Computed values

| formula | space group | theory | bulk modulus B [GPa] |
|---|---|---|---|
| MgIrZn | No. 107 | DFT (PBEsol) | 117 |
| ordered ScTa0.5Nb0.5Se4 | No. 5 | PET-OMAD-S (machine-learned potential) | 69 |